DFT results

Task: estimate the r²SCAN result for an In atom (neighbours O at 2.06, 2.13, 2.27 and 2.30 Å; H at 1.82 Å; nearest metal Zn at 3.29 Å; 1.82 Å from the defect) at an O vacancy holding one H (charge -1; as H on metal; the missing O was bonded to 4 In; nearest metals In at 2.0 Å, In at 2.2 Å, In at 2.3 Å, In at 2.4 Å and Zn at 3.3 Å) in amorphous oxide of In and Zn in the atomic ratio 5:1 (remark: not checked against measurements; a learned potential made the glass; it may ionize in a larger cell; metals trap two of the electrons, and in HSE06 such forms are almost never as stable as charge +1; without the cell's charged background, about 0.2 eV higher per unit of positive charge; with the core hole its sign may differ).
Answer: initial-state In 1s core-level binding energy shift relative to the In average in the defect-free film 0.44 eV and initial-state contribution to the In 1s binding energy shift, referenced to the same atom with no defect present 0.09 eV